First-principles data

When cyclo[CH₂CH₂CH₂CH₂CH]* → cyclo[CH₂CH₂CH₂CHCH]* + H* on Co/Si-terminated CoSi₂(110) is calculated with r2SCAN+rVV10//rev-vdW-DF2 (remark: not checked against measurements), the reaction energy with each species adsorbed separately is -0.23 eV.